r2SCAN+rVV10 gives C8H9F2N3O4 in P21 an electron effective mass along b of 15 m₀.
r2SCAN+rVV10 gives CuGaTeSe in I212121 an electron effective mass along a of 0.087 m₀, an electron effective mass m_e* along the c direction of 0.088 m₀ and an electron effective mass along b of 0.098 m₀.
r2SCAN+rVV10 predicts that Ra₂TeF₂ in I4/mmm has an in-plane electron effective mass m*_ab of 0.88 m₀ and an electron effective mass m_e* along the c direction of 0.50 m₀.
r2SCAN+rVV10 gives C₃₄H₂₄Cl₂O₆ in P-1 an effective mass of electrons at an angle of 2° to [1−11] of 2.1 m₀ and an effective mass of electrons at an angle of 20° to [1−1−1] of 38 m₀.